With HSE06, we obtain for Ho2SnTe in I41/amd (remark: 4f moments left out) a net magnetization of 0.0 Bohr magnetons per atom.

Calculations on Na3AsS3 in P213 with r2SCAN+rVV10 yield a net magnetization of 0.0 Bohr magnetons per atom.

Calculations on TmMn6Ga2Sn4 in P6/mmm with r2SCAN (remark: 4f moments left out) yield a largest atomic magnetic moment of 3.55 μ_B, a spontaneous magnetization of 0.00 T, an abs((N_↑ − N_↓)/(N_↑ + N_↓)) at EF of 0.00 % and a ferromagnetic stabilization energy relative to the lowest competing magnetic order of -4 meV per magnetic atom.

Calculations on the (102) surface of Zr6ON2 in Pnnm with r2SCAN yield a surface energy of 2.0 J/m2.